formula, symmetry, case, method, remark, ΔE_sub [eV]
Co3Sn2S2, R-3m, "Al substituting for Sn (6-fold site), 1 in 8", MACE-MPA-0 (machine-learned potential), -, -0.13
Mg3Au, P63/mmc, "Cd substituting for Mg (11-fold site), under -0.8% of biaxial strain in the (0001) plane, 1 in 24", PW91, doubtful: it includes the strain energy of another functional's geometry, -0.02
ordered Ge0.25Si0.75O2, Immm, "substitutional Sb on the Ge site, site fraction 1/4", PBEsol, doubtful: it includes the strain energy of another functional's geometry, 4.06
ordered In0.25Ga0.75Se, P3m1, "substitutional P on the Se site (site 4 of 4), site fraction 1/16", r2SCAN+D3(BJ), -, 1.44